Relaxed structures from a DFT study of the ligand transfer F* + Ga(NMe2)3 → NMe2* + GaF(NMe2)2, which hands NMe2 to a top Al atom (originally bonded to 3 O and 3 F) on fluorinated α-Al2O3(0001), with 15.3 F per nm²

They can include metastable forms and reference structures, such as a clean host or a free molecule. Learned potentials proposed many of the starting structures, and made any amorphous part.

A slab (Al42C6F42GaH18N3O42), relaxed in r2SCAN+rVV10 with the first 28 atoms held:
154
Lattice="12.5758 0 0 -6.2879 10.891 0 0 0 25" pbc="T T F"
F 10.91 0.639 6
F 1.387 1.123 6.001
F 3.873 1.349 6.001
F 6.419 2.195 6.001
F 9.472 2.679 6
F -0.618 2.905 6
F 1.928 3.751 6
F 4.981 4.235 6
F 7.466 4.461 6
F -2.563 5.307 6
F 0.489 5.791 6
F 2.975 6.017 6
F 5.521 6.863 6
F -4.002 7.347 6
F -1.516 7.573 6
F 1.03 8.419 6.001
F 4.082 8.903 6
F 6.568 9.129 6
F -3.462 9.975 6
F -0.409 10.459 6
F 2.077 10.684 6
Al 5.391 1.038 6.824
Al 0.899 2.593 6.824
Al 8.984 4.149 6.824
Al 4.492 5.705 6.824
Al 0.001 7.261 6.824
Al -4.491 8.817 6.824
Al 3.594 10.373 6.824
Al 2.696 0.519 7.152
Al 10.78 2.075 7.152
Al 6.289 3.631 7.152
Al 1.797 5.187 7.152
Al -2.694 6.742 7.153
Al 5.391 8.298 7.153
Al 0.899 9.854 7.152
O 4.28 0.077 8.066
O 6.778 0.557 8.066
O 9.605 0.924 8.065
O -0.212 1.632 8.066
O 2.287 2.112 8.066
O 5.113 2.48 8.066
O 7.873 3.188 8.065
O 10.372 3.668 8.066
O 0.622 4.036 8.066
O 3.381 4.744 8.065
O 5.88 5.224 8.066
O 8.707 5.592 8.066
O -1.11 6.3 8.066
O 1.388 6.78 8.066
O 4.215 7.147 8.066
O 6.975 7.855 8.066
O -3.103 8.335 8.066
O -0.276 8.704 8.066
O 2.483 9.412 8.066
O 4.982 9.892 8.066
O -4.767 10.259 8.066
Al 0.001 0 8.882
Al 8.085 1.556 8.879
Al 3.593 3.113 8.88
Al -0.897 4.667 8.88
Al 7.187 6.223 8.882
Al 2.695 7.78 8.883
Al -1.796 9.336 8.88
Al 5.39 1.038 9.426
Al 0.899 2.593 9.426
Al 8.984 4.15 9.426
Al 4.492 5.705 9.425
Al 0.001 7.261 9.425
Al -4.49 8.817 9.425
Al 3.594 10.373 9.425
O 8.362 0.114 10.241
O 11.188 0.483 10.242
O 1.112 0.962 10.242
O 3.871 1.668 10.243
O 6.697 2.039 10.242
O 9.197 2.519 10.241
O -0.621 3.225 10.242
O 2.206 3.594 10.24
O 4.705 4.073 10.241
O 7.465 4.782 10.242
O -2.285 5.15 10.243
O 0.214 5.629 10.243
O 2.972 6.335 10.242
O 5.8 6.705 10.24
O 8.3 7.185 10.242
O -1.518 7.892 10.242
O 1.308 8.26 10.243
O 3.806 8.74 10.239
O 6.565 9.45 10.24
O -3.183 9.818 10.241
O -0.683 10.297 10.242
Al 2.695 0.518 11.162
Al 10.781 2.076 11.161
Al 6.29 3.633 11.161
Al 1.797 5.186 11.161
Al -2.694 6.742 11.162
Al 5.391 8.299 11.155
Al 0.901 9.854 11.162
Al 8.085 1.558 11.475
Al 3.594 3.11 11.475
Al -0.897 4.669 11.476
Al 7.186 6.227 11.48
Al 2.698 7.779 11.48
Al -1.793 9.336 11.474
Al 6.287 10.889 11.48
F 7.059 0.401 12.312
F 9.6 1.248 12.308
F -0.488 1.466 12.315
F 2.566 1.956 12.312
F 5.108 2.801 12.312
F 7.599 3.025 12.312
F -1.925 3.513 12.311
F 0.617 4.355 12.311
F 3.105 4.578 12.308
F 6.16 5.069 12.308
F 8.702 5.914 12.314
F -1.383 6.136 12.312
F 1.67 6.623 12.315
F 4.218 7.457 12.302
F 6.705 7.703 12.302
F -2.82 8.179 12.308
F -0.28 9.023 12.312
F 2.21 9.247 12.308
F 5.249 9.734 12.302
F -4.773 10.579 12.307
F -2.283 10.802 12.312
H 4.826 4.773 14.427
H -3.853 9.591 14.429
H 2.618 10.557 14.416
H 3.682 6.111 14.534
H -4.441 7.931 14.527
H 4.349 10.876 14.535
C 4.48 5.594 15.067
C -4.391 8.877 15.066
C 3.497 10.447 15.063
H 7.132 5.081 15.234
H 1.724 8.404 15.227
H 1.014 0.54 15.253
N 5.571 6.494 15.368
Ga 5.386 8.305 15.417
N 3.727 9.053 15.37
N 6.862 9.371 15.372
C 6.703 5.804 15.945
C 2.56 8.42 15.943
H 9.599 0.161 15.966
H 4.049 5.137 15.973
H -3.777 8.727 15.97
C -5.681 10.691 15.96
H 7.488 6.505 16.228
H 2.773 7.393 16.236
H 12.185 0.126 16.252
H 6.422 5.239 16.847
H 2.204 8.953 16.839
H -5.046 10.723 16.859

A slab (Al42C6F42GaH18N3O42), relaxed in r2SCAN+rVV10 with the first 28 atoms held:
154
Lattice="12.5758 0 0 -6.2879 10.891 0 0 0 25" pbc="T T F"
F 10.91 0.639 6
F 1.387 1.123 6.001
F 3.873 1.349 6.001
F 6.419 2.195 6.001
F 9.472 2.679 6
F -0.618 2.905 6
F 1.928 3.751 6
F 4.981 4.235 6
F 7.466 4.461 6
F -2.563 5.307 6
F 0.489 5.791 6
F 2.975 6.017 6
F 5.521 6.863 6
F -4.002 7.347 6
F -1.516 7.573 6
F 1.03 8.419 6.001
F 4.082 8.903 6
F 6.568 9.129 6
F -3.462 9.975 6
F -0.409 10.459 6
F 2.077 10.684 6
Al 5.391 1.038 6.824
Al 0.899 2.593 6.824
Al 8.984 4.149 6.824
Al 4.492 5.705 6.824
Al 0.001 7.261 6.824
Al -4.491 8.817 6.824
Al 3.594 10.373 6.824
Al 2.695 0.519 7.153
Al 10.78 2.075 7.152
Al 6.289 3.631 7.152
Al 1.797 5.186 7.153
Al -2.694 6.742 7.153
Al 5.39 8.298 7.153
Al 0.899 9.854 7.153
O 4.28 0.076 8.065
O 6.779 0.556 8.066
O 9.605 0.924 8.065
O -0.212 1.632 8.066
O 2.287 2.112 8.065
O 5.114 2.48 8.065
O 7.872 3.189 8.065
O 10.371 3.669 8.065
O 0.622 4.036 8.066
O 3.382 4.744 8.066
O 5.88 5.224 8.066
O 8.706 5.592 8.066
O -1.11 6.3 8.066
O 1.389 6.779 8.066
O 4.215 7.147 8.066
O 6.975 7.855 8.066
O -3.103 8.335 8.065
O -0.276 8.703 8.066
O 2.483 9.411 8.066
O 4.981 9.891 8.067
O -4.768 10.259 8.067
Al 0.001 0 8.885
Al 8.086 1.557 8.88
Al 3.594 3.112 8.88
Al -0.897 4.668 8.882
Al 7.187 6.224 8.882
Al 2.696 7.779 8.881
Al -1.796 9.335 8.88
Al 5.392 1.037 9.425
Al 0.899 2.593 9.425
Al 8.984 4.15 9.425
Al 4.493 5.705 9.426
Al 0 7.26 9.426
Al -4.492 8.817 9.426
Al 3.595 10.372 9.426
O 8.361 0.111 10.24
O 11.19 0.481 10.243
O 1.111 0.962 10.241
O 3.871 1.669 10.24
O 6.697 2.039 10.242
O 9.196 2.517 10.236
O -0.621 3.225 10.24
O 2.207 3.594 10.24
O 4.707 4.073 10.243
O 7.464 4.78 10.243
O -2.286 5.151 10.242
O 0.214 5.629 10.242
O 2.972 6.335 10.243
O 5.799 6.705 10.244
O 8.299 7.185 10.243
O -1.519 7.892 10.242
O 1.307 8.261 10.242
O 3.806 8.739 10.243
O 6.564 9.447 10.242
O -3.181 9.817 10.238
O -0.683 10.296 10.24
Al 2.696 0.518 11.156
Al 10.779 2.075 11.157
Al 6.29 3.63 11.165
Al 1.798 5.185 11.161
Al -2.694 6.742 11.163
Al 5.39 8.298 11.163
Al 0.899 9.853 11.161
Al 0.001 -0.001 11.487
Al 8.086 1.556 11.474
Al 3.594 3.112 11.475
Al -0.897 4.666 11.478
Al 7.188 6.223 11.478
Al 2.695 7.778 11.476
Al -1.795 9.336 11.475
F 7.055 0.401 12.308
F 9.604 1.239 12.295
F -0.484 1.475 12.311
F 2.562 1.957 12.305
F 5.107 2.798 12.312
F 7.601 3.021 12.313
F -1.933 3.511 12.303
F 0.622 4.347 12.304
F 3.108 4.579 12.312
F 6.161 5.067 12.315
F 8.703 5.911 12.313
F -1.382 6.137 12.309
F 1.666 6.622 12.312
F 4.209 7.466 12.313
F 6.7 7.691 12.314
F -2.824 8.182 12.311
F -0.282 9.024 12.311
F 2.208 9.246 12.311
F 5.256 9.733 12.312
F -4.763 10.563 12.29
F -2.279 10.807 12.307
H 3.877 10.337 14.432
H 8.595 0.246 14.491
H -0.305 5.089 14.606
H -3.93 10.337 14.614
H 2.184 1.199 14.707
H -1.764 4.103 14.794
C 9.505 0.035 15.07
H 6.72 8.906 15.103
C 1.933 0.265 15.209
N 0.498 0.108 15.324
H 1.877 4.166 15.339
C -0.83 4.393 15.276
N 10.141 1.263 15.486
Ga -0.634 1.531 15.491
H 8.43 2.502 15.5
N -0.009 3.238 15.557
C 6.432 9.685 15.824
H 2.909 10.301 15.924
H 5.36 9.604 15.997
C 1.286 3.607 16.082
H 2.44 0.246 16.187
C 9.226 2.146 16.173
H -1.078 4.961 16.187
H 1.858 2.728 16.376
H 9.745 3.019 16.569
H 6.943 9.454 16.772
H 8.733 1.642 17.018
H 1.191 4.252 16.969

A slab (Al42C6F42GaH18N3O42), relaxed in r2SCAN+rVV10 with the first 28 atoms held:
154
Lattice="12.5758 0 0 -6.2879 10.891 0 0 0 25" pbc="T T F"
F 10.91 0.639 6
F 1.387 1.123 6.001
F 3.873 1.349 6.001
F 6.419 2.195 6.001
F 9.472 2.679 6
F -0.618 2.905 6
F 1.928 3.751 6
F 4.981 4.235 6
F 7.466 4.461 6
F -2.563 5.307 6
F 0.489 5.791 6
F 2.975 6.017 6
F 5.521 6.863 6
F -4.002 7.347 6
F -1.516 7.573 6
F 1.03 8.419 6.001
F 4.082 8.903 6
F 6.568 9.129 6
F -3.462 9.975 6
F -0.409 10.459 6
F 2.077 10.684 6
Al 5.391 1.038 6.824
Al 0.899 2.593 6.824
Al 8.984 4.149 6.824
Al 4.492 5.705 6.824
Al 0.001 7.261 6.824
Al -4.491 8.817 6.824
Al 3.594 10.373 6.824
Al 2.696 0.519 7.153
Al 10.78 2.074 7.152
Al 6.289 3.631 7.153
Al 1.797 5.187 7.153
Al -2.694 6.742 7.152
Al 5.39 8.298 7.153
Al 0.899 9.854 7.153
O 4.28 0.076 8.066
O 6.778 0.556 8.066
O 9.604 0.924 8.066
O -0.212 1.632 8.066
O 2.287 2.112 8.066
O 5.113 2.48 8.066
O 7.873 3.188 8.066
O 10.371 3.668 8.066
O 0.622 4.036 8.066
O 3.381 4.744 8.066
O 5.88 5.223 8.066
O 8.706 5.591 8.066
O -1.11 6.3 8.066
O 1.388 6.78 8.066
O 4.215 7.147 8.066
O 6.975 7.855 8.066
O -3.103 8.336 8.065
O -0.276 8.703 8.066
O 2.483 9.412 8.065
O 4.982 9.892 8.065
O -4.768 10.259 8.066
Al 0.001 0 8.881
Al 8.086 1.556 8.882
Al 3.594 3.112 8.88
Al -0.898 4.668 8.881
Al 7.187 6.224 8.881
Al 2.696 7.78 8.883
Al -1.795 9.335 8.88
Al 5.391 1.038 9.426
Al 0.898 2.593 9.426
Al 8.983 4.149 9.425
Al 4.492 5.705 9.426
Al 0 7.261 9.425
Al -4.49 8.817 9.425
Al 3.594 10.372 9.425
O 8.362 0.113 10.242
O 11.188 0.484 10.24
O 1.113 0.961 10.241
O 3.87 1.668 10.242
O 6.697 2.039 10.243
O 9.196 2.517 10.242
O -0.622 3.226 10.241
O 2.205 3.594 10.242
O 4.705 4.073 10.242
O 7.464 4.78 10.241
O -2.286 5.15 10.242
O 0.214 5.629 10.242
O 2.971 6.335 10.243
O 5.8 6.706 10.241
O 8.299 7.185 10.242
O -1.521 7.892 10.24
O 1.308 8.261 10.241
O 3.806 8.74 10.238
O 6.565 9.448 10.24
O -3.184 9.818 10.241
O -0.684 10.296 10.241
Al 2.695 0.518 11.161
Al 10.78 2.076 11.16
Al 6.29 3.63 11.162
Al 1.795 5.187 11.162
Al -2.694 6.743 11.163
Al 5.391 8.3 11.16
Al 0.9 9.852 11.16
Al -0.001 0.001 11.477
Al 8.087 1.555 11.478
Al 3.593 3.11 11.475
Al -0.898 4.668 11.476
Al 7.187 6.226 11.476
Al 2.697 7.778 11.48
Al -1.796 9.335 11.474
F 7.053 0.401 12.308
F 9.602 1.242 12.313
F -0.481 1.477 12.302
F 2.565 1.955 12.311
F 5.107 2.802 12.313
F 7.599 3.023 12.312
F -1.928 3.514 12.31
F 0.616 4.356 12.314
F 3.104 4.578 12.31
F 6.161 5.068 12.309
F 8.701 5.912 12.311
F -1.383 6.137 12.311
F 1.664 6.624 12.312
F 4.216 7.464 12.302
F 6.702 7.695 12.311
F -2.824 8.181 12.311
F -0.281 9.014 12.303
F 2.213 9.251 12.307
F 5.251 9.738 12.302
F -4.772 10.573 12.306
F -2.282 10.802 12.312
H 4.366 5.425 14.29
H 0.261 0.059 14.55
H 5.499 6.731 14.64
H 0.478 10.16 14.615
H 11.118 0.449 14.72
H 1.004 8.48 14.736
H 2.013 5.617 15.13
C 4.68 6.144 15.057
C 11.976 0.011 15.234
C 0.969 9.43 15.272
N 3.581 6.998 15.444
H 7.389 8.802 15.429
H 8.24 1.064 15.504
Ga 3.759 8.8 15.598
N 5.419 9.54 15.624
N 2.295 9.874 15.63
H 5.072 5.563 15.908
C 2.441 6.249 15.923
H -0.351 0.654 16.094
C 8.587 0.301 16.219
C 6.581 8.881 16.173
H 0.32 9.302 16.154
H 1.656 6.916 16.281
H 9.589 0.579 16.548
H 6.335 7.874 16.512
H 2.717 5.583 16.755
H 6.988 9.431 17.036
H 7.923 0.355 17.095

A slab (Al42C2F41H6NO42), relaxed in r2SCAN+rVV10 with the first 28 atoms held:
134
Lattice="12.5758 0 0 -6.2879 10.891 0 0 0 25" pbc="T T F"
F 10.91 0.639 6
F 1.387 1.123 6.001
F 3.873 1.349 6.001
F 6.419 2.195 6.001
F 9.472 2.679 6
F -0.618 2.905 6
F 1.928 3.751 6
F 4.981 4.235 6
F 7.466 4.461 6
F -2.563 5.307 6
F 0.489 5.791 6
F 2.975 6.017 6
F 5.521 6.863 6
F -4.002 7.347 6
F -1.516 7.573 6
F 1.03 8.419 6.001
F 4.082 8.903 6
F 6.568 9.129 6
F -3.462 9.975 6
F -0.409 10.459 6
F 2.077 10.684 6
Al 5.391 1.038 6.824
Al 0.899 2.593 6.824
Al 8.984 4.149 6.824
Al 4.492 5.705 6.824
Al 0.001 7.261 6.824
Al -4.491 8.817 6.824
Al 3.594 10.373 6.824
Al 6.292 3.627 7.148
Al 1.795 5.189 7.146
Al -2.694 6.738 7.145
Al 0.901 9.859 7.148
Al 2.67 0.511 7.162
Al 10.796 2.059 7.166
Al 5.395 8.325 7.16
O 9.576 0.933 8.04
O 2.309 2.138 8.038
O 6.981 7.821 8.044
O 4.272 0.081 8.082
O 6.767 0.559 8.07
O -0.201 1.643 8.086
O 5.112 2.479 8.077
O 7.867 3.191 8.07
O 10.371 3.666 8.073
O 0.63 4.053 8.07
O 3.38 4.755 8.073
O 5.876 5.21 8.065
O 8.714 5.582 8.065
O -1.103 6.3 8.07
O 1.395 6.782 8.075
O 4.217 7.146 8.072
O -3.095 8.318 8.056
O -0.273 8.703 8.068
O 2.469 9.415 8.06
O 4.976 9.902 8.081
O -4.768 10.248 8.089
Al 8.082 1.559 8.876
Al 3.59 3.118 8.857
Al -0.897 4.665 8.876
Al 7.196 6.201 8.864
Al 2.701 7.8 8.868
Al -1.799 9.322 8.862
Al -0.007 0.013 9.134
Al 5.387 1.042 9.428
Al 0.901 2.599 9.399
Al 8.992 4.139 9.429
Al 4.487 5.697 9.407
Al 0.012 7.264 9.429
Al -4.521 8.792 9.388
Al 3.606 10.412 9.403
O 8.347 0.12 10.236
O 11.125 0.505 10.217
O 1.181 1.036 10.196
O 9.195 2.518 10.25
O 4.709 4.07 10.242
O -2.28 5.153 10.244
O 5.802 6.672 10.222
O 8.305 7.166 10.233
O 3.815 8.765 10.219
O 6.582 9.39 10.208
O -3.184 9.759 10.216
O -0.694 10.302 10.249
O 3.845 1.668 10.285
O 6.685 2.043 10.254
O -0.604 3.234 10.254
O 2.211 3.617 10.258
O 7.47 4.775 10.252
O 0.227 5.643 10.267
O 3.007 6.357 10.277
O -1.505 7.89 10.252
O 1.316 8.269 10.255
Al 2.627 0.422 10.969
Al 5.451 8.297 10.97
Al 10.832 2.001 11.124
Al 6.297 3.631 11.165
Al 1.806 5.219 11.17
Al -2.691 6.745 11.156
Al 0.898 9.874 11.155
Al 3.595 3.138 11.441
Al 8.113 1.564 11.472
Al -0.906 4.658 11.47
Al 7.192 6.239 11.47
Al 2.733 7.83 11.472
Al -1.792 9.343 11.468
F -2.35 10.841 12.248
F 7.069 0.421 12.317
F 9.63 1.239 12.323
F 5.071 2.808 12.33
F 7.589 3.019 12.327
F -1.925 3.495 12.299
F 0.619 4.367 12.339
F 3.111 4.577 12.33
F 6.158 5.084 12.313
F 8.693 5.939 12.329
F -1.391 6.125 12.321
F 1.743 6.654 12.345
F 4.298 7.751 12.32
F 6.684 7.753 12.258
F -2.817 8.195 12.316
F -0.289 9.06 12.33
F 2.208 9.282 12.314
F -0.42 1.611 12.443
F -4.739 10.71 12.434
F 2.432 2.067 12.454
Al 1.025 1.247 13.249
N 0.986 1.408 14.98
H -0.979 2.159 15.077
H 2.957 0.695 15.219
C -0.144 1.916 15.738
C 2.127 1.082 15.818
H 0.125 2.828 16.287
H 2.491 1.963 16.361
H -0.497 1.178 16.468
H 1.87 0.314 16.559

A slab (Al42C6F42GaH18N3O42), relaxed in r2SCAN+rVV10 with the first 28 atoms held:
154
Lattice="12.5758 0 0 -6.2879 10.891 0 0 0 25" pbc="T T F"
F 10.91 0.639 6
F 1.387 1.123 6.001
F 3.873 1.349 6.001
F 6.419 2.195 6.001
F 9.472 2.679 6
F -0.618 2.905 6
F 1.928 3.751 6
F 4.981 4.235 6
F 7.466 4.461 6
F -2.563 5.307 6
F 0.489 5.791 6
F 2.975 6.017 6
F 5.521 6.863 6
F -4.002 7.347 6
F -1.516 7.573 6
F 1.03 8.419 6.001
F 4.082 8.903 6
F 6.568 9.129 6
F -3.462 9.975 6
F -0.409 10.459 6
F 2.077 10.684 6
Al 5.391 1.038 6.824
Al 0.899 2.593 6.824
Al 8.984 4.149 6.824
Al 4.492 5.705 6.824
Al 0.001 7.261 6.824
Al -4.491 8.817 6.824
Al 3.594 10.373 6.824
Al 2.695 0.519 7.153
Al 10.78 2.074 7.153
Al 6.289 3.631 7.152
Al 1.797 5.186 7.152
Al -2.694 6.742 7.153
Al 5.391 8.299 7.153
Al 0.899 9.854 7.152
O 4.28 0.076 8.065
O 6.778 0.556 8.065
O 9.605 0.924 8.066
O -0.212 1.632 8.067
O 2.287 2.112 8.065
O 5.114 2.48 8.065
O 7.873 3.188 8.066
O 10.371 3.668 8.066
O 0.622 4.036 8.065
O 3.382 4.744 8.065
O 5.88 5.224 8.066
O 8.706 5.591 8.066
O -1.11 6.3 8.066
O 1.388 6.78 8.066
O 4.215 7.147 8.066
O 6.974 7.856 8.066
O -3.103 8.335 8.065
O -0.276 8.703 8.065
O 2.483 9.412 8.066
O 4.982 9.892 8.067
O -4.768 10.259 8.067
Al 0.001 0 8.887
Al 8.085 1.556 8.879
Al 3.594 3.112 8.88
Al -0.897 4.667 8.88
Al 7.187 6.224 8.881
Al 2.696 7.78 8.881
Al -1.796 9.335 8.88
Al 5.39 1.038 9.425
Al 0.899 2.592 9.426
Al 8.983 4.15 9.425
Al 4.492 5.705 9.425
Al 0.001 7.262 9.425
Al -4.491 8.817 9.426
Al 3.595 10.373 9.426
O 8.362 0.113 10.241
O 11.189 0.481 10.244
O 1.112 0.961 10.243
O 3.87 1.671 10.239
O 6.696 2.038 10.243
O 9.197 2.518 10.241
O -0.622 3.226 10.24
O 2.205 3.595 10.24
O 4.706 4.073 10.241
O 7.463 4.78 10.243
O -2.286 5.15 10.242
O 0.213 5.63 10.242
O 2.971 6.337 10.24
O 5.799 6.705 10.243
O 8.298 7.184 10.242
O -1.519 7.892 10.241
O 1.307 8.262 10.243
O 3.807 8.739 10.241
O 6.567 9.448 10.244
O -3.183 9.818 10.239
O -0.682 10.296 10.24
Al 2.697 0.521 11.159
Al 10.781 2.075 11.159
Al 6.287 3.631 11.164
Al 1.797 5.187 11.159
Al -2.694 6.742 11.16
Al 5.39 8.297 11.161
Al 0.899 9.854 11.162
Al 8.084 1.557 11.474
Al 3.592 3.113 11.475
Al -0.897 4.667 11.477
Al 7.187 6.224 11.477
Al 2.696 7.779 11.476
Al -1.796 9.338 11.474
Al -6.287 10.889 11.49
F 7.058 0.401 12.312
F 9.599 1.245 12.305
F -0.479 1.478 12.303
F 2.559 1.96 12.307
F 5.105 2.799 12.313
F 7.596 3.022 12.314
F -1.925 3.513 12.313
F 0.619 4.353 12.308
F 3.115 4.589 12.3
F 6.158 5.069 12.313
F 8.702 5.912 12.312
F -1.383 6.136 12.311
F 1.666 6.625 12.311
F 4.21 7.464 12.312
F 6.702 7.692 12.313
F -2.827 8.18 12.304
F -0.282 9.023 12.312
F 2.211 9.248 12.312
F 5.252 9.731 12.303
F -4.764 10.573 12.308
F -2.273 10.816 12.296
H 4.105 10.69 14.376
H -3.886 9.296 14.461
H 1.812 4.425 14.604
H -2.16 9.649 14.587
H 11.026 1.421 14.664
H 2.958 3.088 14.759
H 5.488 8.736 14.926
C 10.977 0.413 15.074
C -3.119 9.7 15.122
N 6.015 10.749 15.246
C 2.146 3.613 15.263
H -0.516 4.121 15.415
N 2.874 0.172 15.493
Ga 1.206 0.902 15.472
H 4.854 0.902 15.541
N 1.055 2.713 15.561
C 5.963 9.371 15.687
H 6.961 8.979 15.878
H 10.412 0.45 16.02
H -3.026 9.034 15.995
C -0.081 3.402 16.128
C 3.973 0.797 16.194
H 2.558 4.084 16.17
H -0.863 2.701 16.418
H 3.698 1.79 16.55
H 5.378 9.259 16.613
H 0.201 3.973 17.026
H 4.287 0.207 17.069
